Calculated properties

Compound & Case & Method & Remark & Electronic reaction energy ΔE_r [eV] & Reaction free energy at 200 °C with each gas at 1 bar [eV] & Reaction free energy at 300 °C with each gas at 1 bar [eV] & Reaction free energy at 400 °C with each gas at 1 bar [eV] \\
\hline
the reaction 5 MoH2Cp2(g) + Si3H8(g) → Mo5Si3(s) + 10 CpH(g) + 4 H2(g) & - & rev-vdW-DF2 & this method missed its lab check, putting depositions too far uphill & -2.77 & -8.19 & -9.36 & -10.50 \\
reaction 2 Al(CH3)3(g) + WO2Cl2(g) → W(s) + 2 AlCl(g) + 2 CO(g) + 3 H2(g) + 4 CH3(g) & - & r2SCAN+rVV10//rev-vdW-DF2 & this method missed its lab check, putting depositions too far uphill & 13.26 & 7.33 & 6.30 & 5.27 \\
reaction Cu(hfac)2(g) + [AlCl3]2(g) + 21/2 H2(g) → CuAl(s) + Al(hfac)Cl2(g) + CH3CCH(g) + C2H4(g) + 4 HCl(g) + 2 H2O(g) + 6 HF(g) & hfac: hexafluoroacetylacetonate & optB88-vdW//rev-vdW-DF2 & this method missed its lab check, putting depositions too far uphill & -0.20 & -2.05 & -2.66 & -3.25 \\
the reaction Co(tmeda)Cl2(g) + chd(g) → Co(s) + tmeda(g) + C6H6(g) + 2 HCl(g) & chd: 1,3-cyclohexadiene, tmeda: tetramethylethylenediamine & r2SCAN+rVV10//rev-vdW-DF2 & this method missed its lab check, putting depositions too far uphill & 1.35 & -0.17 & -0.42 & -0.68 \\
reaction ZrCp2Cl2(g) + Si2H6(g) → ZrSi2(s) + 2 CpH(g) + H2(g) + 2 HCl(g) & - & rev-vdW-DF2 & this method missed its lab check, putting depositions too far uphill & 2.91 & 1.03 & 0.65 & 0.28 \\
reaction 2 MoCl4(g) + 2 N2H4(g) → Mo2N(s) + 3/2 N2(g) + 8 HCl(g) & - & optB88-vdW//rev-vdW-DF2 & this method missed its lab check, putting depositions too far uphill & -0.20 & -4.32 & -4.98 & -5.66 \\
reaction 2 Co(s) + B2H6(g) → 2 CoB(s) + 3 H2(g) & - & rev-vdW-DF2 & not checked against measurements & -1.73 & -3.04 & -3.24 & -3.45 \\
reaction Co(iPr-amd)2(g) + 5 SiH2Cl2(g) → CoSi2(s) + 3 SiCl2(g) + 6 C2H2(g) + 4 HCN(g) + 12 H2(g) + 4 HCl(g) & iPr-amd: N,N'-diisopropylacetamidinate & RPBE//rev-vdW-DF2 & this method missed its lab check, putting depositions too far uphill & 27.20 & 8.36 & 5.10 & 1.80 \\
reaction Ir(cod)Cp(g) + 1/2 CH3OH(g) → Ir(s) + cod(g) + CpH(g) + 1/2 HCHO(g) & cod: 1,5-cyclooctadiene & optB88-vdW//rev-vdW-DF2 & this method missed its lab check, putting depositions too far uphill & 0.33 & -0.68 & -0.87 & -1.06 \\
reaction Mo((CH3)3CN)2Cl2(g) + SiH4(g) → Mo(s) + 2 CH3C(CH2)CH3(g) + SiCl2(g) + 3 H2(g) + N2(g) & - & RPBE//rev-vdW-DF2 & this method missed its lab check, putting depositions too far uphill & 2.04 & -1.90 & -2.61 & -3.33 \\
reaction Ni(iPr-amd)2(g) + 4 SiH2Cl2(g) → NiSi2(s) + 2 SiCl2(g) + 6 C2H4(g) + 4 HCN(g) + 5 H2(g) + 4 HCl(g) & iPr-amd: N,N'-diisopropylacetamidinate & rev-vdW-DF2 & this method missed its lab check, putting depositions too far uphill & 16.51 & 3.43 & 1.08 & -1.27 \\
reaction Cu(hfac)(vtms)(g) + 7/6 [AlH(CH3)2]3(g) → CuAl2(s) + Al(hfac)(CH3)2(g) + 1/2 Al(CH3)3(g) + vtms(g) + 7/2 CH4(g) & hfac: hexafluoroacetylacetonate, vtms: vinyltrimethylsilane, SiC5H12 & RPBE//rev-vdW-DF2 & this method missed its lab check, putting depositions too far uphill & -3.68 & -5.79 & -6.24 & -6.69 \\